DFT results

Calculations on substitutional chromium on the tin site (Cr_{Sn}) in rocksalt SnSe (1 in every 16 substituted) with mBJ yield a total spin moment per cell of 4 Bohr magnetons and a largest on-site spin moment of 3.741 Bohr magnetons. Calculations on monoclinic MoPAs(110) surface (#12) (11.8-Å-thick slab) with r2SCAN+SOC yield an electronic DOS in a window of about ±0.2 eV centered on the Fermi energy of 0.454 states/eV per atom. Calculations on tetragonal neptunium nickel germanide NpNi2Ge2(100) surface (#139) (4.0-Å-thick slab) with r2SCAN (remark: not the ground state) yield a workfunction of 4.33 eV. Calculations on orthorhombic Ti-Ni-Cu compound TiNi2Cu(001) surface (#59) (8.7-Å-thick slab) with r2SCAN yield a workfunction of 4.25 eV. Calculations on Pd substituting for Hf in AlB2-type HfB2 (P6/mmm) (1 in 8) with PET-OMat-S (machine-learned potential) yield a ΔE_sub of 4.47 eV. With HSE06, we obtain for substitutional rhodium on the iron site (Rh_{Fe}) in L12 Ni3Fe (#221) (1 in every 8 substituted) an electronic DOS in a window of about ±0.4 eV centered on the Fermi energy of 0.239 states/eV per atom, a spin polarization near EF of -9.58 %, a total spin moment per cell of 45.68 Bohr magnetons and a largest on-site spin moment of 3.517 Bohr magnetons. With CHGNet 0.3.0 (machine-learned potential), we obtain for Cu2AgNi3O6 (C2/m) a vt (polycrystal) of 1.675 km s⁻¹ and a Debye temperature derived from elastic moduli of 252.1 K. With DSH, we obtain for triclinic indium hafnium oxide In4Hf3O12 (#1) a computed E_gap of 5.09 eV. Calculations on a neutral copper vacancy (V_{Cu}) in rhombohedral Sc-Ir-Ni-Cu compound Sc4IrNiCu2 (#166) (supercell of 32 atoms) with r2SCAN+SOC yield an electronic DOS in a window of about ±0.4 eV centered on the Fermi energy of 0.644 states/eV per atom. Calculations on the (110) surface of TiPt2Cu (P4/mmm) (4.6 Å film) with LDA (remark: doubtful: it includes the strain energy of another functional's geometry) yield a specific surface energy of 1.76 J/m^2. With r2SCAN, we obtain for a neutral tantalum vacancy (V_{Ta}) (next to 4 As and 2 P) in triclinic Ta3Nb3AsP5 (#1) (supercell of 48 atoms) a mean outward displacement of first-shell atoms from the defect site of -0.062 Å and a maximum host-atom displacement of 0.085 Å. With rev-vdW-DF2, we obtain for the (001) surface of RhAsP (P21) (13.7 Å film) a workfunction of 5.15 eV. Calculations on HfPt5Pb2 (I4/mmm) with r2SCAN yield a calculated density of 17.76 g/cm3, an average nearest-neighbour interatomic distance of 2.901 Å, an a-axis length of 7.099 Å, a length of lattice vector c of 5.819 Å, a mean separation ⟨d⟩ between hafnium and its 12 closest neighbors of 3.010 Å and a mean separation ⟨d⟩ between platinum and its 12 closest neighbors of 3.010 Å. Calculations on substitutional niobium on the titanium site (Nb_{Ti}) (site 1 of 2) in tetragonal Ti3GeO8 (#115) (1 in every 12 substituted) with PBEsol yield a computed largest energy gap near the Fermi level of 2.104 eV and a computed gap between the highest occupied and lowest unoccupied levels of 0.000 eV. With r2SCAN+SOC, we obtain for a neutral rhodium vacancy (V_{Rh}) (10-fold site) in tetragonal Rh-In compound Rh5In7 (#107) (supercell of 36 atoms) an electronic DOS in a window of about ±0.4 eV centered on the Fermi energy of 0.535 states/eV per atom. With PBEsol, we obtain for the (100) surface of BaCuCrAs2 (I-4m2) (8.1 Å film) a specific surface energy of 0.92 J/m^2. With PBEsol, we obtain for Cd4SeS2Te (Cm) an effective mass of electrons of 0.07 m_e. Calculations on tetragonal W-Pt-Au compound WPtAu(100) surface (#129) (4.2-Å-thick slab) with PBEsol (remark: doubtful) yield an electronic DOS in a window of about ±0.2 eV centered on the Fermi energy of 0.800 states/eV per atom. Calculations on Ga substituting for Pt (next to 1 Au and 11 Pt) in Pt8Au (I4/mmm) (1 in 24) with r2SCAN yield an electronic DOS in a window of about ±0.4 eV centered on the Fermi energy of 1.239 states/eV per atom. Calculations on In2SnGeO7 (Cm) with r2SCAN yield an effective mass of electrons of 0.25 m_e. Calculations on tetragonal Sc-Hf-Ru compound Sc4HfRu (#123) with GAM yield an electronic DOS in a window of about ±0.4 eV centered on the Fermi energy of 1.067 states/eV per atom. Calculations on orthorhombic barium gallium oxide Ba4GaO (#31) with PBEsol yield an electronic DOS in a window of about ±0.4 eV centered on the Fermi energy of 0.933 states/eV per atom. With PBEsol, we obtain for substitutional hafnium on the calcium site (Hf_{Ca}) in scheelite CaWO4 (dopant: Hf, 10%) (remark: doubtful: differences from other cells or methods may come from unequal k-meshes, smearings or other settings) a largest on-site spin moment of 0.146 Bohr magnetons. Calculations on substitutional carbon on the boron site (C_{B}) in hexagonal yttrium nickel boride YNi4B (#191) (dopant: C, 25%) with LDA yield an electronic DOS in a window of about ±0.4 eV centered on the Fermi energy of 0.574 states/eV per atom.